DFT results

Mn3TeO6 (R3) by PET-OMat-S (machine-learned potential) → C44 43.38 GPa, ν_VRH 0.331, polycrystalline longitudinal sound velocity 6.058 km/s, vt (polycrystal) 3.047 km/s, Debye temperature from elastic wave velocities 442.0 K
Li2TaAsO6 (P4/m) by DFT-PBE → C44 90.36 GPa
PdFe (R-3m, No. 166) by EAM (force field) → C44 46.03 GPa, ν_VRH 0.361, polycrystalline longitudinal sound velocity 4.888 km/s, vt (polycrystal) 2.282 km/s, Debye temperature from elastic wave velocities 323.1 K
Ni₂PtPd (P4/mmm, No. 123) by EAM (force field) → C44 85.22 GPa, ν_VRH 0.363, polycrystalline longitudinal sound velocity 4.359 km/s, vt (polycrystal) 2.022 km/s, Debye temperature from elastic wave velocities 289.8 K
Pt by DFT-PBEsol → C44 74.60 GPa [experimental value: C44 76.5 GPa (fcc)]
Hg₂Zn₂S₃Se (P3m1, No. 156) by PET-OMat-S (machine-learned potential) → C44 20.14 GPa, ν_VRH 0.324, polycrystalline longitudinal sound velocity 3.706 km/s, vt (polycrystal) 1.893 km/s, Debye temperature from elastic wave velocities 217.9 K
PtAgCu₂ (R-3m, No. 166) by PET-OMat-S (machine-learned potential) → C44 38.98 GPa, ν_VRH 0.349, polycrystalline longitudinal sound velocity 4.173 km/s, vt (polycrystal) 2.010 km/s, Debye temperature from elastic wave velocities 276.7 K
GeSi4C5 (I-4) by PET-MAD-S 1.6 (machine-learned potential) → C44 223.8 GPa, ν_VRH 0.167, Vickers hardness (empirical model) 25.80 GPa, polycrystalline longitudinal sound velocity 10.58 km/s, vt (polycrystal) 6.689 km/s, Debye temperature from elastic wave velocities 995.7 K